{"formula": "Ru(0001) with a quarter monolayer of atomic oxygen adsorbed at hcp hollows in a (2×2) arrangement", "case": "surface Ru atom (bonded to O and 9 Ru, and to Cl of the adsorbate; 1.1 Å below the adsorbate-free surface's top heavy atom; one of 4 alike) beside reacted SiMeCl3 (split into CH3ClSi (on O and Ru) and 2 × Cl (on Ru)), coverage = 0.99/nm2", "xc": "r2SCAN+rVV10", "remark": "other products may be lower", "bond length Ru-O [Å]": 2.03, "shortest bond length Ru-Ru [Å]": 2.58, "longest bond length Ru-Ru [Å]": 2.82, "bond length Ru-Cl (to the adsorbate) [Å]": 2.48}